Simulation summary

Compound & Space group & Functional & Result \\
\hline
hexagonal thallium lutetium selenide TlLuSe$_2$ & P6$_3$/mmc & HSE06 & calculated E$_g$ 1.34 eV \\
tetragonal Pt$_2$SBr$_2$ & I-4m2 & DD-r²SCANH with spin-orbit coupling & smallest vertical gap relative to the band gap E$_g$, both from DD-r2SCANH 0.67 eV \\
Sr3Ni4Pt2Zn6 & I4/mmm & r²SCAN+rVV10 & formation energy -0.33 eV atom⁻¹ \\
hexagonal palladium thallium antimonide Pd$_2$TlSb & P-6m2 & r²SCAN & volumetric mass density 10.71 g/cc; E$_{coh}$ per atom 3.51 eV atom⁻¹; electronic density of states at the Fermi level N(E$_F$) 0.49 per eV per atom \\